Simulation summary

| Formula | Case | Method | Remark | Thermodynamically stable charge state with E_F at the valence band maximum of amorphous La2O3 [e] | Charge state of lowest formation energy at the conduction band minimum of amorphous La2O3 [e] |
|---|---|---|---|---|---|
| interstitial H near the interface of amorphous La2O3 on amorphous SiO2 | 4.0 Å into the amorphous La2O3 from interface 1, bonded to 1 La + 1 O at charge +1, bonded to 3 La at charge -1 | DFT-r2SCAN | one site in one model; shallow levels aren't counted; includes a wider rearrangement of the stack | 1 | -1 |